Simulation summary

compound & case & functional & TS imaginary frequency (lower bound) [cm-1] \\
\hline
α-cristobalite SiO$_2$(101) with a single-silanol density of 4.9 nm⁻² & reaction O-AlEt2* + H2O2 → O-AlEt(OOH)* + C2H6 (co-reactant's ligand exchange; following O-H* + AlEt3 → O-AlEt2* + C2H6; the grafted Al is bonded to one O and one OH of the surface), A$_{cell}$ = 1.63 nm² & r2SCAN+rVV10 & 1152 \\